rev-vdW-DF2 on r²SCAN+rVV10 geometries predicts that Ag/1H-WS2 free-standing monolayer with one S2 double vacancy, both S atoms of a column removed (one Ag atom) (remark: not checked against measurements) has a trans-sheet penetration energy barrier measured from the as-landed position of 5.08 eV.
rev-vdW-DF2 on r²SCAN+rVV10 geometries gives Zn adatom on free-standing 1L 1H-WS2 with a V_W + 3V_S defect complex of adjacent sites, cut from the upper face (remark: not checked against measurements; leaving the opening costs more) an E_a for penetration of the sheet from above, from the landing site of 0.18 eV and a penetration barrier from below, relative to the landing site of 0.10 eV.
r²SCAN+rVV10 predicts that one Pd atom on a perfect, vacancy-free 1T-SnS2 ML sheet (freestanding) (remark: not checked against measurements) has a trans-sheet penetration energy barrier measured from the as-landed position of 2.14 eV.
r²SCAN+rVV10 gives Sn single atom on divacancy-defective freestanding h-BN monolayer (remark: not checked against measurements; leaving the opening costs more) a trans-sheet penetration energy barrier measured from the as-landed position of 1.27 eV.
HSE06+rVV10 on r²SCAN+rVV10 geometries predicts that single Y adatom on a free-standing pristine hexagonal SiO2 bilayer (remark: not checked against measurements; the path didn't fully converge; a trap on the path costs more to leave) has a trans-sheet penetration energy barrier measured from the as-landed position of 1.29 eV.
RPBE on r²SCAN+rVV10 geometries gives one Zr atom on a perfect, vacancy-free 1T-TiS2 ML sheet (freestanding) (remark: not checked against measurements) a trans-sheet penetration energy barrier measured from the as-landed position of 1.55 eV.
RPBE on r²SCAN+rVV10 geometries gives single Li atom on freestanding 1H-phase WSe2 monolayer with both Se atoms removed from each of two neighbouring columns (remark: not checked against measurements; assumes that the spin changes freely) a trans-sheet penetration energy barrier measured from the as-landed position of 1.31 eV.
rev-vdW-DF2 predicts that Zn/1H-TaS2 free-standing monolayer with one S2 double vacancy, both S atoms of a column removed (one Zn atom) (remark: not checked against measurements) has a trans-sheet penetration energy barrier measured from the as-landed position of 1.44 eV.
HSE06+rVV10 on r²SCAN+rVV10 geometries gives single K adatom on suspended monolayer 1H (trigonal prismatic) MoS2 with one Mo site occupied by Re (remark: not checked against measurements) a trans-sheet penetration energy barrier measured from the as-landed position of 10.11 eV.
rev-vdW-DF2 on r²SCAN+rVV10 geometries gives a single W atom on free-standing graphene with a single C vacancy (biaxial tension, 4%) (remark: not checked against measurements; leaving the opening costs more) a trans-sheet penetration energy barrier measured from the as-landed position of 2.71 eV.
RPBE on r²SCAN+rVV10 geometries gives one Li atom on free-standing graphene with a Stone-Wales defect (remark: not checked against measurements) a trans-sheet penetration energy barrier measured from the as-landed position of 3.26 eV.
RPBE on r²SCAN+rVV10 geometries gives one Mo atom on free-standing graphene with a single C vacancy (remark: not checked against measurements; leaving the opening costs more) a trans-sheet penetration energy barrier measured from the as-landed position of 4.26 eV.